Computed values

Calculations on an Ag2Cu4Al(11-20) slab (No. 160) (slab thickness = 5.5 Å) with r2SCAN+D3(BJ)-ATM (remark: doubtful: it includes the strain energy of another functional's geometry) yield a surface energy of 1.47 J/m².
Calculations on an In2Al2PAs3(11-20) slab (No. 156) (slab thickness = 10.3 Å) with WC (remark: doubtful: it includes the strain energy of another functional's geometry) yield a surface energy of 0.55 J/m².